- Nb2Fe3Ru (P6_3/mmc, hexagonal): r2SCAN meta-GGA modulus of rigidity (G) 68.9 GPa, elastic modulus 184 GPa, Poisson's ratio 0.34, mass per unit volume 8.90 g/cc, bulk modulus 188 GPa, Ranganathan–Ostoja-Starzewski anisotropy index 0.21
- thulium pentaphosphide (TmP5) (P2_1/m, monoclinic): r2SCAN meta-GGA effective mass of holes at 11° to the a-axis 0.57 m0, mh* (∥ b) 0.62 m0, hole eff. mass (11° from ab-plane normal) 1.3 m0
- Cu4Zn4Ga (I4/mmm): r2SCAN meta-GGA Vzz(Cu) -0.72 ×10²¹ V/m², asymmetry parameter of the electric field gradient at Cu 0.90, magnitude of the Cu quadrupole coupling constant 3.82 MHz, highest NQR transition frequency for Cu 2.16 MHz, Vzz(Zn) -1.06 ×10²¹ V/m², asymmetry parameter of the electric field gradient at Zn 0.84
- ThIr3B2 (P6/mmm, hexagonal): r2SCAN meta-GGA unscreened Drude plasma energy 4.95 eV, minimum unscreened plasma energy over polarizations 2.87 eV, lowest bulk plasmon energy 22.81 eV, solar absorptance of an opaque sample 42 %, T_lum (film thickness 10 nm) 25 %, spectral extent of optical hyperbolicity 0.35 eV
- Na2CaPuCl8 (P2/m, monoclinic): r2SCAN+rVV10 atomic volume 27.3 Å3/atom
- Ta2VIr (P4_2/mmc, tetragonal): r2SCAN meta-GGA absorptive part of the interband relative permittivity at 0.5 eV 89, absorptive part of the interband relative permittivity at 0.75 eV 69, absorptive part of the interband relative permittivity at 1 eV 57, absorptive part of the interband relative permittivity at 1.25 eV 38, absorptive part of the interband relative permittivity at 1.5 eV 40, absorptive part of the interband relative permittivity at 2 eV 40
- CuCoGaO4 (Imma): r2SCAN meta-GGA average on-site plus induced spin moment μs per Co 2.92 μ_B
- Ge3TeSe2 (P2_1/m, monoclinic): r2SCAN+rVV10 Pugh's ductility index (B/G) 1.82, longitudinal sound velocity 2.99 km/s, transverse speed of sound 1.68 km/s, vm 1.87 km/s, Debye temperature θD 191 K, theoretical minimum κL 0.42 W/m·K
- AgMo6Se4S4 (P1): r2SCAN meta-GGA NN Mo–S separation 2.41 Å, NN Mo–Se separation 2.51 Å, NN Ag–Se separation 2.59 Å
- LiC5H3O4N2·H2O (P1, triclinic): HSE06 hybrid DFT calculated direct gap Eg^dir 4.16 eV, calculated band gap including spin-orbit coupling 4.12 eV
- Ba3HfTi2O9 (P-3m1): HSE06 hybrid DFT calculated direct gap Eg^dir 3.80 eV, calculated band gap including spin-orbit coupling 3.65 eV, calculated direct gap Eg,dir with spin-orbit coupling included 3.72 eV
- Ba2CdO2Br2 (C2/m, monoclinic): r2SCAN+rVV10 number of electrons in occupied 4p states per Br atom 5.8, DOS-weighted average of E − E_VBM over occupied Br 4p states -1.81 eV